DFT results

When the band of the rock of SiH2 bonded to two Si (the lower in wavenumber of 2 such; one mode per cell) at the reacting site before the step H* + H* → H2(g) (with one atom from each of two neighbouring top atoms that aren't dimerised (SiH-H and SiH-H); each site atom also has an outer H) on hydrogen-terminated Si(001) 2×1 surface (cell covering 2.4 square nanometres) is calculated with r²SCAN+rVV10 (remark: not checked against measurements; this method's intensities are noisy on Si and Ge, and weak ones by twofold or more; less sure, as it couples to atoms that were held), the out-of-plane IR intensity per cell is 0.0 km/mol.